We ran r2SCAN on the 12 Zn atoms in amorphous InGaZnO_x (In/Ga/Zn molar ratio 1/4/1) (defect-free, melt-quenched sample 7) (remark: not checked against measurements; a learned potential made the glass) and found that its site-to-site standard deviation of the initial-state zinc 1s core-level shift is 0.38 eV, its minimum initial-state Zn 1s binding energy shift relative to the mean is -0.55 eV and its highest Zn 1s binding energy shift from the atoms' average in the initial-state approximation is 0.70 eV.
When the 42 Zn atoms in amorphous In-Ga-Zn oxide (In:Ga:Zn = 1:3:6) (defect-free, quenched sample 8) is calculated with r2SCAN (remark: not checked against measurements; a learned potential made the glass), the site-to-site standard deviation of the initial-state zinc 1s core-level shift is 0.31 eV, the minimum initial-state Zn 1s binding energy shift relative to the mean is -0.53 eV and the highest Zn 1s binding energy shift from the atoms' average in the initial-state approximation is 0.83 eV.